Computed values

Q: What does r²SCAN give for a Ge dangling bond (backed by two Si and one Ge) with B in place of the Ge near the interface of SiO2 on relaxed Si0.25Ge0.75(001) (1.4 Å into the Si0.25Ge0.75 from interface 1) (remark: one site in one model; shallow levels aren't counted)?
A: The stable charge with the Fermi level at the VBM of Si0.25Ge0.75 is 0.00 e and the stable charge with the Fermi level at the CBM of Si0.25Ge0.75 is -1 e.

Task: estimate the HSE result for La on Hf's site next to Y on Hf's site in HfO2 (Pca21) (charge -1, spin 1/2, about C1 symmetry, nucleus: Hf with 7 O at 2.04 to 2.23 Å, 3.02 Å from the atom with the most spin) (remark: this charge is never the stable one; the electron may be partly the host's own).
Answer: net spin on the atom (in its Voronoi cell) -0.006 electrons and net d spin on the atom (in its PAW sphere) -0.005 electrons

Task: estimate the ωB97M-V//ωB97X-D3(BJ) result for the gas-phase dissociative ionization e⁻ + Ta(CH2SiMe3)Cl4 → Ta(CH2SiMe3)Cl3 + Cl⁺ + 2 e⁻ (remark: not checked against measurements).
Answer: thermochemical threshold energy at 0 K 16.83 eV

Q: What does rev-vdW-DF2 with HSE06 band edges give for a Nb substitutional on B in c-boron arsenide (chemical potentials referenced to the elemental phases) (remark: not checked against measurements)?
A: The formation energy with Fermi level in mid gap is 4.33 eV and the most stable charge with Fermi level in mid gap is 0.00 e.

Task: estimate the r2SCAN ΔSCF on r2SCAN+rVV10 geometries result for an N atom (bonded to 2 C and Hf; one of 2 alike) of intact adsorbed Hf(NEtMe)4 on clean Si(100)-p(2×2) with buckled dimers (θ = 0.42 nm⁻²) (remark: not checked against measurements).
Answer: core-level N 1s binding-energy shift (relative to N bonded to 2 C and Hf in gaseous Hf(NEtMe)4) 0.25 eV, initial-state part of the N 1s shift (relative to N bonded to 2 C and Hf in gaseous Hf(NEtMe)4) 1.68 eV and final-state (screening) part of the N 1s shift (relative to N bonded to 2 C and Hf in gaseous Hf(NEtMe)4) -1.43 eV

Q: What does LAK on r2SCAN geometries give for a Zn atom (bonded to 4 O; 3.58 Å from the defect) at interstitial H (charge -1; as H on metal; nearest metals Ga at 1.7 Å, Ga at 1.8 Å, Zn at 2.7 Å, Zn at 3.0 Å and Ga at 3.1 Å) in amorphous Ga-Zn oxide (Ga:Zn = 2:1) (remark: such values missed their lab check; a learned potential made the glass; usually not the lowest form at this charge)?
A: The quadrupole coupling C_Q of ⁶⁷Zn is 13.3 MHz.

Task: estimate the r²SCAN result for Rh solute in silver (Fm-3m) (remark: this method missed its lab check on differences between solutes).
Answer: equilibrium activation energy of diffusion by vacancies, from its most stable site 2.10 eV

Q: What does r2SCAN with semicore states give for a Zn atom (bonded to 4 O at 1.96 to 2.06 Å) (the 2nd highest in coupling of 3 such) in amorphous GaZnO_x (Ga/Zn = 1/5) (pristine, quenched model 4) (remark: such values missed their lab check; a learned potential made the glass)?
A: The quadrupole coupling C_Q of ⁶⁷Zn is 21.3 MHz.

Task: estimate the HSE06 on r2SCAN geometries result for orthorhombic Pmc2₁ MgZnO₂ with Si at 2.6×10²¹ cm⁻³ on 12.5% of Mg sites (ordered alloy, periodic dopants in charge state q = 0, undoped lattice parameters from r2SCAN, w/o SOC) (remark: this method missed its lab check).
Answer: optical effective mass of the electrons 0.783 m_e and unscreened plasma energy 3.05 eV

Task: estimate the ωB97M-V/SMD//B3LYP-D4 result for the intermediate in the aqueous cleavage of the Ge-Ge bond of Ge(GeH3)2(OH)-GeH3 (a cluster model of germanium) by water (helped by H3PO4) (3 further explicit waters, etchant at 1 mol/L, direct path with no adduct; at this point: with the bond broken and a new group on the center).
Answer: intrinsic atomic orbital charge on the central Ge 0.88 e and intrinsic atomic orbital charge on the leaving Ge -0.27 e

Task: estimate the DFT-LDA result for polar orthorhombic (Pca21) ZrO2 with Ta on 6.25% of the cation sites and N on 3.12% of the anion sites (stress-free, one quasi-random Zr30Ta2O62N2 cell, uniform polarization reversal with oxygen crossing the cation planes, through Pbcm) (remark: not checked against measurements).
Answer: switching barrier 133.2 meV per formula unit, energy of the reversed state relative to the start, with the dopants left in place 4.7 meV per formula unit and spontaneous polarization (half the charge switched along c) 66.2 μC/cm²

Task: estimate the PBEsol ΔSCF on r2SCAN+rVV10 geometries result for a Mo atom (bonded to O and 4 Cl, and to O of the surface) of intact adsorbed MoOCl4 on TiO₂(101) (anatase, clean surface) (θ = 0.86 nm⁻²) (remark: its lab check passed, but had no case like this; partly dissociated, with a bond stretched by over 18%; its calibration, in a metal, may not carry over; at best metastable, as a reacted form is lower; less sure, as electrons probably drifted into a level that the hole pulls down; functionals disagree widely; less sure for a transition metal in a compound).
Answer: core-level Mo 3d5/2 binding energy (from the vacuum level of the adsorbate-free surface, calibrated to one measured line) 237.73 eV